Simulation summary

crystal; case; theory; remark; charge state stable throughout the band gap of amorphous In3GaZn2O8 [e]
tungsten substituting for indium near the interface of amorphous Al2O3 on amorphous In3GaZn2O8; at a depth of 6.5 Å in amorphous In3GaZn2O8 from interface 1; r2SCAN meta-GGA; "one site in one model; shallow levels aren't counted"; 3
oxygen-vacancy–hydrogen complex near the interface of an amorphous HfO2 film on amorphous In3GaZn2O8; at a depth of 6.4 Å in amorphous In3GaZn2O8 from interface 1; r2SCAN meta-GGA; "one site in one model; shallow levels aren't counted; the passivant doesn't stay bonded at the defect; a nearby site is lower; a lower state of another sort isn't counted"; 3